Cr1 O8 V3 (space group No. 65)
functional: MACE-MPA-0 (machine-learned potential)
lowest optical phonon at the zone centre (negative if imaginary): 58.29 cm⁻¹

S1 Si1 Zr1 (space group No. 129)
functional: DFT-PBEsol
lattice constant a: 3.521 Å
lattice constant c: 8.028 Å
density: 5.051 g/cm³
mean distance to the nearest neighbour: 2.588 Å
experiment: a = 3.544 Å (tetragonal), density 4.91 g/cm³ (tetragonal, directly measured density)